Simulation summary

Crystal, Space group, Case, Theory, Remark, Relative energy taking the Cm atomic ordering with 71% unlike-species pairs as zero [meV/atom]
monoclinic Ag1 Hg1 In1 Te3, "Cc, monoclinic", -, DFT (r2SCAN), -, -1.679
monoclinic Ag1 Al1 Mg1 Se3, "Cc, monoclinic", -, DFT (r2SCAN), -, -9.140
monoclinic Cu1 Ge1 P3 Si1, "Cm, monoclinic", Cm order with 57% unlike pairs, DFT (LDA), doubtful: it includes the strain energy of another functional's geometry, 42.14